First-principles data

antiperovskite Y3InC was studied in r2SCAN meta-GGA, where its ΔEf equals -0.69 eV/atom.

Within r2SCAN linear response, Heusler Co2MnSb (Fm-3m) (transition: Curie) is found to have a TC^MFA (linear response) of 1651 K, a linear-response Curie–Weiss temperature ΘCW of 1330 K, a magnon bandwidth from linear-response theory of 777 meV and a magnon stiffness (linear response) of 583 meV Å².

Ca2FeSbO6 (P21/m) was studied in r2SCAN+U, where its ΔEf equals -2.45 eV/atom.

Li2Ge(CN2)2 (P-3m1) was studied in r2SCAN+rVV10, where its shear elastic modulus equals 25 GPa and its Young's modulus E equals 67 GPa.

YbTaO3 (Pnma) was studied in r2SCAN meta-GGA, where its average volume per atom equals 12.2 Å³ per atom.

Within DD-r2SCANH, LiMgBN2 (I-4m2) is found to have a calculated electronic band gap of 5.26 eV.

Ti2VMnOs4 (P4/mmm) was studied in r2SCAN meta-GGA, where its theoretical density equals 14.15 g/cc, its energy above the lowest-energy combination of other phases equals 51 meV/atom, its E_coh equals 6.69 eV/atom and its D(EF) equals 0.44 per eV per atom.

Within r2SCAN meta-GGA, KIr2B (P4/mmm) is found to have a theoretical density of 8.04 g/cc, an E_coh of 4.96 eV/atom and a D(EF) of 0.56 per eV per atom.